Computed values

LAK on r2SCAN geometries run on a-InGaZnO4, O atom (bonded to 2 In, 1 Ga and 1 Zn at 1.94 to 2.28 Å), pristine, quenched model 2 (remark: such values missed their lab check; a learned potential made the glass; the sign means little, as η is near 1) finished: quadrupole coupling C_Q of ¹⁷O = -1.82 MHz